orthorhombic Li2PbSSe2 [Cmc2_1] was studied in r²SCAN (remark: doubtful: two programs disagree under PBEsol), where its hole mass (harmonic mean over directions) equals 0.983 m_e.
Within optB86b-vdW, Ba2CuO2F [R-3m] (remark: doubtful) is found to have a hole mass (harmonic mean over directions) of 5.347 m_e.
Within GGA-PBEsol, monoclinic Rb2PbCd2Se4 [C2/m] (remark: doubtful) is found to have a hole mass (harmonic mean over directions) of 0.998 m_e.
trigonal In5AlP6 [P3m1] was studied in DFT-LDA, where its hole mass (harmonic mean over directions) equals 0.200 m_e.